Simulation summary

SnSSe, sheet by PBE+SOC => theoretical VBM–CBM gap 0.99 eV